interstitial H in amorphous In-Si-Zn-O with an In:Si:Zn atomic ratio of 3:1:2 was studied in HSE06 (relaxed in HSE06) (remark: a learned potential made the glass; probably too shallow; leaves out levels buried in the valence band), where its standard deviation across sites of the occupied Kohn–Sham hydrogen level, in the -1 charge state equals 0.31 eV.